First-principles data

Crystal; Space group; Method; Atomic volume [Å³/atom]
Ta4Ni3; P6/mmm; r2SCAN; 14.6